Simulation summary

PW91 run on AgHgLi6 in P4/mmm (remark: doubtful) finished: energy of mixing from HgLi3 and AgLi3 in the Fm-3m structure = 8.041 meV/atom